Computed values

ordered Mg₃Sb₀.₅As₁.₅ (R3̄m, rhombohedral) by PBEsol (remark: doubtful: the cell and its end members may not have kept one structure) => ΔH_mix relative to Mg₃As₂ (Pn3̄m) and Mg₃Sb₂ (Pn3̄m) 2.713 meV atom⁻¹
Mg₃SbAs (Cmme, orthorhombic) by PBEsol (remark: doubtful: the cell and its end members may not have kept one structure) => ΔH_mix relative to Mg₃As₂ (Pn3̄m) and Mg₃Sb₂ (Pn3̄m) 4.200 meV atom⁻¹